compound; space group; system; theory; remark; result
GaAlB2N4; Pm; -3% biaxial strain in the (010) plane; HSE; -; theoretical band gap 5.50 eV
Ti₂AuNiAl₂; P6̄m2; -; LAK; -; density of electronic states g(E) within roughly 0.2 eV on either side of the Fermi level 0.881 states/eV per atom
CaMgAl₂; Fm3̄m; same cell size and shape as CaMgIn₂; GGA-PBEsol; -; theoretical band gap 0.00 eV
RuRh3; P4/mmm; -; PET-OMat-S (machine-learned potential); without LO-TO splitting; top zone-centre optical mode 215 cm-1
BaLa₂O₄; Fd3̄m; -; PBEsol+D3; doubtful: it includes the strain energy of another functional's geometry; E_f -3.30 eV per atom
Mn₂FeAl₃; P4/mmm; -; SevenNet-0 (machine-learned potential); -; "modulus of rigidity (Hill average) 63.61 GPa; Young's modulus (Voigt–Reuss–Hill average) 167.2 GPa; c11 185.8 GPa; c12 125.0 GPa; c13 132.0 GPa; c33 199.5 GPa"
CdInGaSe₂Te₂; C2; at a pressure of 2 GPa; r²SCAN; -; volume 29.7 Å³ per atom
SnGe₇C₂; I4̄m2; under biaxial strain of -1% in the (100) plane; GGA-PBEsol; -; "E_strain 2.159 meV/atom; average in-plane normal stress (+ tensile, − compressive) -1.700 GPa"
VMo; Cmmm; -; HSE; doubtful: it includes the strain energy of another functional's geometry; E_f -0.11 eV per atom
HfAuZn₂; F4̄3m; -; LDA; -; volume 15.9 Å³ per atom
NbRhCu₄; F4̄3m; at a pressure of 3 GPa; HSE; -; lowest q = 0 optical phonon frequency ν_opt (minus sign if imaginary) 89.48 cm-1
GaAl₃As₃Sb; Cm; -; SevenNet-l3i5 (machine-learned potential); -; volume 25.2 Å³ per atom
SiTeS; Ima2; -; optPBE-vdW; -; volume 32.0 Å³ per atom
Ag₂B₂SeTe₃; C2; -; GGA-PBEsol; -; theoretical minimum direct band gap 0.881 eV
ScNb₂Si₂; P4/mbm; -; PET-MAD-S 1.6 (machine-learned potential); -; lowest q = 0 optical phonon frequency ν_opt (minus sign if imaginary) 164.9 cm-1
MgBeSi₂As₄; I4̄; -; GGA-PBEsol; doubtful; "average electronic part of the relative permittivity 11.05; direction-averaged n(0) 3.324"